Computed values

r²SCAN predicts that 10H-SiC [P3m1, #156] (under uniaxial strain of -0.5% in the [0001] direction) has a calculated band gap of 2.38 eV. Experiment gives unstrained SiC (4H, P63mc) a band gap of 3.26 eV (indirect). HSEsol+SOC gives HfPtPd2 [P4/mmm, #123] a calculated band gap of 0.00 eV. HSE06 gives ZrTiAs [I4/mmm] (at 10 GPa) a calculated band gap of 0.00 eV. HSE06 gives Rb2HfCl2I4 [C2/m, #12] ([100] axis strained by +1%, remaining dimensions unchanged) a calculated band gap of 3.37 eV. HSE06 predicts that TaPd2 [Immm] (+2.4% biaxial strain in the (001) plane) has a calculated band gap of 0.00 eV. r²SCAN predicts that thortveitite-type In2Si2O7 has a calculated band gap of 3.60 eV. r²SCAN predicts that HfZrN2Se [C2/m, #12] has a calculated band gap of 0.78 eV. HISS+SOC gives Sr2NiCuSb2 [P-6m2, #187] a calculated band gap of 0.00 eV. r²SCAN predicts that ScZrN2 [R-3m, #166] has a calculated band gap of 0.00 eV. HSE06 gives CaIn2SnO6 [R3] a calculated band gap of 3.40 eV. r2SCAN+D4 predicts that Al5P2Sb3 [I-4m2, #119] has a calculated band gap of 1.02 eV. HSE06+D3(BJ) gives Se4O9 [R-3] a calculated band gap of 3.12 eV.